First-principles data

Crystal; Theory; Remark; Result
Pt2Ge3(100)/Ni3Sn4(20-1); r2SCAN+rVV10; -; "work of separation 2.29 J/m²; shortest distance across 2.35 Å; contact potential 0.156 eV"
Al(111)/AgAlTe2(110); r2SCAN+rVV10; this method failed a lab check: work of separation; work of separation 0.629 J/m²
Zn2SnO4(010) [spinel (110)]/InAs(110) heterostructure; r2SCAN+rVV10 with HSE06 band edges; -; "valence offset (film less substrate) -2.00 eV; conduction offset (film less substrate) 0.522 eV"
SrTe(100)/hexagonal CdS(10-10); r2SCAN+rVV10; -; "work of separation 0.515 J/m²; shortest distance across 2.91 Å; interface dipole -1.40 eV"
P4132 Ta3Al2C(110) on P212121 Rb2S5(001); r2SCAN+rVV10 with HSE06 band edges; this method failed a lab check: a barrier's change between two metals on one substrate; "electron barrier 1.55 eV; hole barrier 1.21 eV"
Mn2Au(001)/Ag3AsS4(110) Schottky contact; r2SCAN+rVV10 with HSE06 band edges; this method failed a lab check: a barrier's change between two metals on one substrate; "electron barrier 0.956 eV; hole barrier 0.633 eV"
Pm-3m AuZn(110) on Ibam Ba2ZnAs2(010); r2SCAN+rVV10; this method failed a lab check: work of separation; work of separation 1.34 J/m²
KN3(001)/BaSnO3(100); r2SCAN+rVV10; -; "work of separation 0.769 J/m²; shortest distance across 2.35 Å; interface dipole 1.91 eV"
c-BN(110)/Bi2S3(100) heterostructure; r2SCAN+rVV10 with HSE06 band edges; -; "valence offset (film less substrate) -1.14 eV; conduction offset (film less substrate) 3.02 eV"
I4/mcm Ta2Ni(101) on Fm-3m ZrO2(110); r2SCAN+rVV10; this method failed a lab check: work of separation; work of separation 2.95 J/m²
Cr(100)/PbClF(001); r2SCAN+rVV10; -; "shortest distance across 2.53 Å; interface dipole 0.100 eV"
Co(0001)/La2O3(0001) interface; r2SCAN+rVV10; this method failed a lab check: a work of adhesion's change between two substrates; "work of separation 1.23 J/m²; work of adhesion (at most twice the metal's surface energy) 1.23 J/m²; contact angle 121 degrees"